clean W(110), reaction BuNH2 → C4H10N* + H* (by C-H scission; BuNH2 = butylamine), at a gas pressure of 10 Pa, in a 1.13 nm² simulation cell; transition-state theory on optB88-vdW//r²SCAN+rVV10 (remark: r2SCAN+rVV10 missed its lab check on sticking probabilities; assumes that the H is carried off); base-10 logarithm of the per-site net rate in s⁻¹ at 150 °C, assuming no competing reactions 4.5; base-10 logarithm of the per-site net rate in s⁻¹ at 250 °C, assuming no competing reactions 4.4; base-10 logarithm of the per-site net rate in s⁻¹ at 350 °C, assuming no competing reactions 4.4; base-10 logarithm of the per-site net rate in s⁻¹ at 450 °C, assuming no competing reactions 4.3
a-SiO2 (4.1 OH/nm²), reaction O-H* + WF6 → O-WF5* + HF at a full inhibitor layer of (dimethylamino)trimethylsilane (bound by SiMe3(NMe2) + H* → SiC3H9* + C2H7N; 2.8 per nm²), less one molecule per cell,, at a gas pressure of 10 Pa, in a 1.45 nm² simulation cell; transition-state theory on optB88-vdW//r²SCAN+rVV10 (remark: not checked against measurements; one patch of a glass that a learned potential made; the slab has a lower form; with estimated vibrations); base-10 logarithm of the per-site net rate in s⁻¹ at 250 °C, assuming no competing reactions -6.4; base-10 logarithm of the per-site net rate in s⁻¹ at 400 °C, assuming no competing reactions -5.0; base-10 logarithm of the per-site net rate in s⁻¹ at 550 °C, assuming no competing reactions -4.1
a-Si3N4 with an areal density of 4.3 per nm² for NH2 and 4.3 per nm² for NH, reaction N-H* + GeH4 → N-GeH3* + H2, at a gas pressure of 10 Pa, in a 1.16 nm² simulation cell; transition-state theory on ωB97M-V//r²SCAN+rVV10 (remark: r2SCAN+rVV10 missed its lab check on sticking probabilities; its edge-sharing tetrahedra may be unusually reactive; one patch of a glass that a learned potential made; the slab has a lower form); base-10 logarithm of the per-site net rate in s⁻¹ at 150 °C, assuming no competing reactions -19.2; base-10 logarithm of the per-site net rate in s⁻¹ at 250 °C, assuming no competing reactions -15.4; base-10 logarithm of the per-site net rate in s⁻¹ at 350 °C, assuming no competing reactions -12.8; base-10 logarithm of the per-site net rate in s⁻¹ at 450 °C, assuming no competing reactions -10.9
a-Al2O3 (7.2 OH/nm²), reaction [C6H13S]* + Mo(CO)6 → [C6H13S]Mo(CO)5* + CO at a full inhibitor layer of hexanethiol (bound by HexSH + OH* → C6H13S* + H2O; 4.5 per nm²), at a gas pressure of 10 Pa, in a 1.11 nm² simulation cell; transition-state theory on ωB97M-V//r²SCAN+rVV10 (remark: not checked against measurements; from a constrained structure, not a true saddle; one patch of a glass that a learned potential made; the slab has a lower form; with estimated vibrations); base-10 logarithm of the per-site net rate in s⁻¹ at 150 °C, assuming no competing reactions -32.7; base-10 logarithm of the per-site net rate in s⁻¹ at 250 °C, assuming no competing reactions -26.5; base-10 logarithm of the per-site net rate in s⁻¹ at 350 °C, assuming no competing reactions -22.3
hydroxylated m-HfO2(-111) (2.3 terminal OH/nm², 2.3 bridging OH/nm²), reaction MoO2Cl2 → MoO2Cl* + Cl*, at a gas pressure of 10 Pa, in a 1.31 nm² simulation cell; transition-state theory on ωB97M-V//r²SCAN+rVV10 (remark: r2SCAN+rVV10 missed its lab check on sticking probabilities; no saddle was found; other bonds change too; the product can fall back, so it assumes a further step that takes 1 s); base-10 logarithm of the per-site net rate in s⁻¹ at 150 °C, assuming no competing reactions -0.6; base-10 logarithm of the per-site net rate in s⁻¹ at 250 °C, assuming no competing reactions -0.3; base-10 logarithm of the per-site net rate in s⁻¹ at 350 °C, assuming no competing reactions -0.1; base-10 logarithm of the per-site net rate in s⁻¹ at 450 °C, assuming no competing reactions 0.1
clean Ru(0001), reaction Ru(tmm)(CO)3 → Ru(tmm)(CO)2* + CO* (Ru(tmm)(CO)3 = tricarbonyl(trimethylenemethane)ruthenium) at a full inhibitor layer of methanesulfonic acid (bound by MeSO3H → CH3SO3* + ½ H2; 5.7 per nm²), at a gas pressure of 10 Pa, in a 1.57 nm² simulation cell; transition-state theory on optB88-vdW//r²SCAN+rVV10 (remark: not checked against measurements; a structure isn't fully relaxed; an inhibitor lifts off the surface, over an unknown barrier; from a constrained structure, not a true saddle; includes a rearrangement of the surface; the final products' energy is unknown; the inhibitors move aside, over an unknown barrier; with estimated vibrations); base-10 logarithm of the per-site net rate in s⁻¹ at 150 °C, assuming no competing reactions -50.2; base-10 logarithm of the per-site net rate in s⁻¹ at 250 °C, assuming no competing reactions -40.8; base-10 logarithm of the per-site net rate in s⁻¹ at 350 °C, assuming no competing reactions -34.4
a-TiO2 (4.1 OH/nm²), reaction [C4H9S]* + Ru(EtCp)2 → EtCp* + [C4H9S]Ru(EtCp) (Ru(EtCp)2 = bis(ethylcyclopentadienyl)ruthenium) at a full inhibitor layer of butanethiol (bound by BuSH + OH* → C4H9S* + H2O; 2.7 per nm²), less one molecule per cell,, at a gas pressure of 10 Pa, in a 1.46 nm² simulation cell; transition-state theory on HSE06-D3(BJ)//r²SCAN+rVV10 (remark: not checked against measurements; a higher saddle may lie on the way; from a constrained structure, not a true saddle; one patch of a glass that a learned potential made; the constraint may raise the top; the products lie above the transition state; with estimated vibrations); base-10 logarithm of the per-site net rate in s⁻¹ at 150 °C, assuming no competing reactions -18.5; base-10 logarithm of the per-site net rate in s⁻¹ at 250 °C, assuming no competing reactions -15.3; base-10 logarithm of the per-site net rate in s⁻¹ at 350 °C, assuming no competing reactions -13.1
bare TiN(100) slab, reaction Mo(NtBu)2(NMe2)2 → C12H29MoN4* + H* (by C-H scission, with the H going to the surface's N; Mo(NtBu)2(NMe2)2 = bis(tert-butylimido)bis(dimethylamido)molybdenum), at a gas pressure of 10 Pa, in a 1.78 nm² simulation cell; transition-state theory on optB88-vdW//r²SCAN+rVV10 (remark: r2SCAN+rVV10 missed its lab check on sticking probabilities; other bonds change too; the product can fall back, so it assumes a further step that takes 1 s; the product is barely a minimum; with estimated vibrations); base-10 logarithm of the per-site net rate in s⁻¹ at 150 °C, assuming no competing reactions -20.2; base-10 logarithm of the per-site net rate in s⁻¹ at 250 °C, assuming no competing reactions -16.0; base-10 logarithm of the per-site net rate in s⁻¹ at 350 °C, assuming no competing reactions -13.1; base-10 logarithm of the per-site net rate in s⁻¹ at 450 °C, assuming no competing reactions -11.1